Simulation summary

Compound, Case, Method, Remark, "ΔE_B(Zn 1s, initial state) with respect to the pristine-film Zn average [eV]", Change in the atom's initial-state Zn 1s binding energy on introducing the defect [eV]
amorphous InGaZnO4, "Zn atom (bonded to 4 O; 2.96 Å from the defect) at an O vacancy holding one H (charge -1; as H on metal; the missing O was bonded to 1 Ga and 2 Zn; nearest metals Ga at 1.8 Å, Zn at 2.1 Å, In at 2.5 Å, Zn at 3.0 Å and Zn at 3.4 Å)", r2SCAN, "not checked against measurements; a learned potential made the glass; metals trap two of the electrons, and in HSE06 such forms are almost never as stable as charge +1; includes a lasting rearrangement of the glass; without the cell's charged background, about 0.2 eV higher per unit of positive charge; with the core hole its sign may differ", 0.63, 0.73